Computed values

Task: estimate the r²SCAN+rVV10 result for CrTe5(100) surface (P2/m, No. 10).
Answer: workfunction 5.2 eV

Task: estimate the r2SCAN meta-GGA result for Gd3Zn11(123) surface (Immm, No. 71).
Answer: workfunction 3.8 eV